GGA-PBE gives La2YAl3O9 [Cmmm] (at 12 GPa) a calculated band gap of 3.4 eV.
GGA-PBEsol gives Ca3F8Sr [No. 221] (+3% uniaxial strain along [111], other dimensions held) a lowest optical phonon at the zone centre (negative if imaginary) of 94.07 cm⁻¹, a mean electronic relative permittivity of 2.288, a long-wavelength refractive index (mean over directions) of 1.512 and a birefringence (extraordinary less ordinary index) of -0.005.
PET-MAD-S 1.6 (machine-learned potential) gives AgAl5S8 [No. 216] a volume of 18 Å³ per atom.
GFN1-xTB (tight binding) predicts that Al4SbPAs2 [Pm] (-3% biaxial strain in the (001) plane) has a volume of 21 Å³ per atom.
PET-OMat-S (machine-learned potential) gives a sheet of Br3ClFeMg (+2% uniaxial strain in its plane, at right angles to a shortest lattice vector) an energy relative to the unstrained cell of 1.563 meV/atom and a uniaxial stress, positive in tension of 0.600 N/m.
GGA-PBEsol predicts that Cd3Zn2S5 [I4/mmm] has a formation energy of -0.5 eV per atom.
r2SCAN meta-GGA predicts that AgLuS2 [No. 141] (+1.6% biaxial strain in the (100) plane, other dimensions held) has a hole mass (harmonic mean over directions) of 0.572 m_e, an energy relative to the unstrained cell of 4.860 meV/atom and a mean in-plane stress, positive in tension of 2.243 GPa.
GGA-PBEsol gives Al2InN4Sc [No. 111] a volume of 12 Å³ per atom.
MACE-MPA-0+D3(BJ) (machine-learned potential) predicts that MoTe4W [No. 187] has a formation energy of -0.2 eV per atom.
GGA-PBE predicts that 3R-MoS2 [R3m] (-1% biaxial strain in the (0001) plane) has an electron effective mass of 0.57 electron masses. As measured, MoS2 (P63/mmc) has an electron mass of 0.85 m_e (approximate, electron-doped surface layer, density of order 1e13 cm-2, ARPES).
GGA-PBE predicts that Sr2PdO3 [Immm] (-1.5% biaxial strain in the (100) plane) (remark: without LO-TO splitting) has a highest zone-center phonon of 657 cm⁻¹.
DFT-LDA gives SSeZr [No. 11] a volume of 22 Å³ per atom.
revPBE gives CsNaF2 [R-3m] (+1% biaxial strain in the (0001) plane) an electron effective mass of 0.47 electron masses.
PBE0 gives GeSSeSn [No. 160] (remark: doubtful: the step to a band edge, which was taken from another method's bands, may not hold here) a calculated band gap of 0.4 eV.
LDA (VWN) predicts that CNNbZr [No. 123] (+0.5% biaxial strain in the (001) plane) has a density of states within about 0.2 eV of the Fermi level of 0.363 states/eV per atom and a mean Fermi velocity of 7.793 10⁵ m/s.
GGA-PBE predicts that Co2Ga5Ru3 [No. 166] (+1.5% biaxial strain in the (0001) plane) (remark: doubtful) has a density of states within about 0.2 eV of the Fermi level of 0.598 states/eV per atom.
HSE06@PBE predicts that CdHgPBr [Pmm2] (+0.5% uniaxial strain along [010]) has a calculated band gap of 1.7 eV.
rev-vdW-DF2 gives MoS4Sn [No. 156] (at 4 GPa) a change in volume of -7.801 %.
GGA-PBEsol gives Cl4CsIn [No. 137] (at 4 GPa) a lattice constant a of 6.694 Å, a lattice constant c of 7.989 Å, a density of 3.613 g/cm³, a mean distance to the nearest neighbour of 2.487 Å, a shortest distance from In to its first shell of neighbours of 2.332 Å and a longest distance from In to its first shell of neighbours of 2.332 Å.
PET-OMat-S+D3(BJ) (machine-learned potential) gives B4N3P [No. 187] a volume of 11 Å³ per atom.
GGA-PBEsol predicts that β-Ag2HgI4 (+2.4% biaxial strain in the (001) plane, other dimensions held) has an energy relative to the unstrained cell of 3.833 meV/atom and a mean in-plane stress, positive in tension of 0.668 GPa.
GGA-PBEsol predicts that AlAsGaP [No. 26] (at 0.5 GPa) has a lattice constant a of 3.914 Å, a lattice constant b of 6.775 Å, a lattice constant c of 6.445 Å, a density of 3.936 g/cm³, a mean distance to the nearest neighbour of 2.382 Å and a shortest distance from As to its first shell of neighbours of 2.434 Å.
GGA-PBEsol predicts that Ba2Si [No. 225] (+1.5% biaxial strain in the (001) plane) has a density of 4.091 g/cm³, a mean distance to the nearest neighbour of 3.418 Å, a shortest distance from Ba to its first shell of neighbours of 3.418 Å, a longest distance from Ba to its first shell of neighbours of 3.418 Å and a strain normal to the (001) plane of -0.718 %.
GGA-PBE gives a sheet of GeSb2SeTe3 (+2.4% uniaxial strain in its plane, at right angles to a shortest lattice vector) (remark: doubtful) an ionization energy of 5.8 eV.